wurtzite Al₀.₆₇Sc₀.₃₃N(0001) capacitor with short-circuited Ir(111) electrodes, 8 cation planes thick, ordered alloy with zigzag chains of the rarer cation, fcc Ir strained to fit the film, abrupt single-domain model, polarized from bottom to top, with one N moved from the film's outermost layer into the electrode at the bottom interface, one per 55 Å², neutral cell by r2SCAN+rVV10 (remark: not checked against measurements) => relaxed d_min(vac–Sc) 2.28 angstrom, relaxed d_min(vac–N) 2.88 angstrom, relaxed d_min(vac–Ir) 1.45 angstrom, relaxed d_min(vac–Al) 1.77 angstrom, distance of the migrated N to its nearest Ir in the relaxed structure 1.95 angstrom